Computed values

| compound | symmetry | system | functional | direction-averaged surface stress (tensile positive) [N/m] |
|---|---|---|---|---|
| orthorhombic magnesium zinc selenide (MgZnSe2) | #31 | (100) facet, MgZnSe2-terminated, with MgZnSe2 beneath | r2SCAN+rVV10 | 0.3 |
| orthorhombic potassium silver fluoride (K3Ag2F7) | #68 | (001) facet, terminated by 2 F, with K3Ag2F3 beneath | r²SCAN | 0.5 |
| Ni12P5 | I4/m | (110) surface, ending in Ni over P | r²SCAN | 3.4 |
| orthorhombic ScVPt2Sn2 intermetallic | #31 | (010) facet, VPtSn-terminated, with Pt beneath | r²SCAN | -0.4 |
| monoclinic La6Ge2Te3Se | #12 | (001) facet, terminated by half a plane of Se, with La beneath | r2SCAN+rVV10 | 0.3 |
| monoclinic C10H12Br4N2Pb | #12 | (010) facet, terminated by half a plane of Br, with 4 H beneath | r2SCAN+rVV10 | -0.1 |
| Cs3CdCl5 | I4/mcm | (100) surface, ending in Cs (out of CsCl2) over 2 Cl (out of CsCl2) and CsCdCl | r2SCAN+rVV10 | 0.1 |
| cubic yttrium copper oxide (YCu3O4) | #223 | (100) facet, terminated by half a plane of YCu2, with CuO4 beneath | r²SCAN | 0.8 |
| tetragonal zirconium antimonide (Zr2Sb) | #139 | (110) facet, terminated by half a plane of Zr, with ZrSb beneath | r²SCAN | 2.2 |
| monoclinic terbium aluminum silicide (Tb2Al3Si2) | #12 | (010) facet, Tb2Al3Si2-terminated, with Tb2Al3Si2 beneath | r²SCAN | 2.3 |
| orthorhombic RuB2 | - | (010) facet, terminated by half a plane of Ru, with B beneath | r²SCAN | 1.3 |
| C15 Cr2Ti | - | (111) facet, terminated by half a plane of Cr, with Ti beneath | r²SCAN | 1.8 |